First-principles data

| crystal | space group | system | method | remark | result |
|---|---|---|---|---|---|
| amorphous In-Ga-Zn oxide (In:Ga:Zn = 2:1:1) | - | O vacancy with one H 3.4 Å away (charge 0; as H on metal; the missing O was bonded to 3 In and 1 Zn; the metals nearest to the vacant site are Ga at 1.7 Å, In at 1.8 Å, In at 2.3 Å, Zn at 2.9 Å and In at 3.6 Å) | HSE06 on r²SCAN geometries | not checked against measurements; a learned potential made the glass; this form is never the stable one in HSE06 | standard deviation of the complete electron paramagnetic resonance line shape from hyperfine coupling to indium, gallium and hydrogen nuclei 114.0 mT; root-mean-square width of the entire electron spin resonance spectrum arising from indium, gallium and hydrogen hyperfine interactions (neglecting the nucleus that broadens it most) 63.0 mT; participation ratio P of the spin distribution (~170-atom cell, whole cell = 1) 0.036 |
| gas-phase abstraction Sc(Me-amd)3 + H → Sc(CH3NC(CH2)NCH3)(Me-amd)2 + H2 | - | Me-amd: N,N'-dimethylacetamidinate | r²SCAN-D4//ωB97X-D3(BJ) | the same calculation in ωB97M-V missed its lab check on activation energies | 298 K activation enthalpy for the doublet channel measured from the separated-reactant asymptote -0.4 kJ mol⁻¹ |
| the gas-phase ligand exchange WOF4 + SiH2Cl2 → WH(O)F3 + SiHCl2F | - | - | ωB97X-D3(BJ) | - | internuclear separation of the reacting W–F bond in the first reactant 1.85 angstrom; W–F Mayer bond order in the first reactant (reacting bond) 1.02; Hirshfeld atomic charge on tungsten in reactant 1 1.01 e; length of the silicon–hydrogen bond that reacts in the second reactant 1.47 angstrom; Mayer bond order of the reacting Si-H bond in the second reactant 0.94; Si Hirshfeld charge (reactant 2) 0.35 e |
| In2O3 in the amorphous phase | - | O atom (bonded to 4 In; 3.40 Å from the defect) at interstitial H (charge -1; as a hydroxyl; nearest metals In at 2.6 Å, In at 2.7 Å, In at 2.7 Å, In at 2.9 Å and In at 3.5 Å) | LAK on r²SCAN geometries | such values missed their lab check; a learned potential made the glass; it may ionize in a larger cell; metals trap two of the electrons, and in HSE06 such forms are almost never as stable as charge +1; includes a lasting rearrangement of the glass | oxygen-17 quadrupolar coupling C_Q 2.65 MHz |
| amorphous InGaZnO4 with a surface OH density of 6.9 nm⁻² | - | band of the Hf-O stretch of O bonded to Hf and two Zn (mixed with the Zn-O stretch of O bonded to Hf and two Zn; skeletal bend at Zn bonded to four O; one mode per cell) at the reacting site after the step O-HfCl3* + H2O → O-HfCl2(OH)* + HCl (earlier: HfCl4 binds at O-H and loses Cl as HCl), 1.2 nm² cell | rev-vdW-DF2 | such values missed their lab check in r2SCAN+rVV10; one small patch, and a learned potential made the glass; other bonds also changed, which the equation doesn't show; the product may have lower forms | harmonic frequency 735 1/cm |
| amorphous Ga-Zn-O with Ga:Zn = 5:1 | - | hydroxyl's O at interstitial H (charge +1) | LAK with a full core hole on r²SCAN geometries | such values missed their lab check; a learned potential made the glass; some sites include a lasting rearrangement of the glass | site-matched ΔE0 of the O K edge onset relative to the pristine host, averaged over 24 sites bonded to 2 Ga 1.94 eV; O K-edge XANES onset energy shift with respect to the same atom in the defect-free host, averaged over the 3 sites where the absorber is bonded to 2 Ga and 1 Zn 1.48 eV; O K-edge XANES onset energy shift with respect to the same atom in the defect-free host, averaged over the 4 sites where the absorber is bonded to 1 Ga and 1 Zn 1.70 eV; average shift in the center of gravity of the O K-edge absorption spectrum relative to the same atom without the defect (33 sites) 1.00 eV; shift of the intensity-weighted mean energy of the oxygen K-edge absorption from the same atom's defect-free value, minimum over 33 sites 0.37 eV; O K-edge absorption centroid shift relative to the same atom without the defect, maximum over 33 sites 1.83 eV |
| aqueous cleavage of the Si-O bond of Si(CH=CH2)(CH3)2-OSiH3 (a cluster model of a silylated oxide or low-k film) by water (helped by H3PO4) | - | 3 further explicit waters, etchant at 1 mol/L, an alternative to the lowest path found, direct path with no adduct | r²SCAN-D4/SMD//B3LYP-D4 | this method missed its lab check | ΔG‡ at 25 °C (maximum rise in G from the reactants or any prior minimum) 104.5 kJ mol⁻¹ |
| monoclinic hafnium(IV) oxide | #14 | substitutional Sr on the Hf site next to an O-site vacancy, charge -1, spin 1/2, on the O site with 3 Hf at a mean 2.08 Å, about C1 symmetry, nucleus: Hf with 7 O at 2.03 to 2.25 Å, 3.52 Å from the atom with the most spin | HSE | hardly checked against measurements for such a metal; the orbital term is left out, and may be large; the isotropic part lacks core polarization | Hf-177 isotropic HFCC 15.8 MHz; ¹⁷⁷Hf dipolar HFC A_dip (A∥ = A_iso + 2A_dip) 0.65 MHz |
| 2H-aluminium nitride | - | substitutional Hf on the Al site next to substitutional Zn on the Al site, charge -1, spin 1/2, about Cs symmetry, nucleus: Al with 4 N at 1.87 to 1.91 Å, 3.26 Å from the atom with the most spin | HSE | the isotropic part lacks core polarization | a_iso(²⁷Al) 36.3 MHz; axial part b of the aluminum-27 hyperfine interaction (A∥ = A_iso + 2b) 1.84 MHz |
| ordered Hf0.5Zr0.5O2 | #7 | substitutional La on the Zr site next to substitutional W on the Hf site, polar orthorhombic phase, Hf and Zr in alternate (001) planes, charge -1, spin 1, about C1 symmetry | PBEsol on HSE06 geometries | - | total spin population on the Hf atoms 0.05 electrons; total spin population on the La atoms 0.01 electrons; total spin population on the O atoms 0.49 electrons; total spin population on the W atoms 1.35 electrons; total spin population on the Zr atoms 0.10 electrons |
| 4H-SiC | P63mc | Sc on Si's site next to interstitial F, 4H polytype, charge -1, spin 1/2, on the quasi-cubic site of Si, about C1 symmetry, nucleus: Si with 4 C at 1.81 to 1.88 Å, 1.81 Å from the atom with the most spin | HSE | this charge is never the stable one | integrated spin magnetization in the atom's Voronoi volume 0.008 electrons; site-projected net spin of s character (PAW sphere) -0.003 electrons; spin-up minus spin-down p occupation in the atom's PAW sphere -0.003 electrons; d contribution to the site's PAW-sphere spin magnetisation 0.012 electrons |
| hexagonal vanadium disilicide | #180 | free-standing (10-11) slab, 0.41 nm thick,, 9 atomic layers, both faces Si-terminated and cut 0.60 Å above the next Si layer, 300 K, current along [1-210] | r²SCAN | not checked against measurements; magnetic here, unlike the bulk, perhaps spuriously | Sharvin conductance per unit width 2.28 G₀/nm; ballistic conductance per unit cross-sectional area 0.433 ×10¹⁵ S/m²; ballistic conductance per unit area normalised by its bulk value 1.06; relative conductivity σ/σ_bulk (constant-τ approximation, same τ for both) 1.52; G↑/(G↑ + G↓) in the ballistic limit (↑ = majority spin) 41 % |